| crystal | system | theory | bond distance R(Al–O) to the ligand [angstrom] | Al–O(hydroxide) bond distance [angstrom] | length of the shortest Al–OH₂ bond [angstrom] | longest Al–O(aqua) distance [angstrom] |
|---|---|---|---|---|---|---|
| [Al(HO2)(OH)(H2O)4]+ (solvent: water) | octahedral, singlet, ligand bound by 1 O, protonated at O; ligand, in any protonation state: peroxide | B3LYP-D4/C-PCM with no outer waters | 1.854 | 1.779 | 1.957 | 1.990 |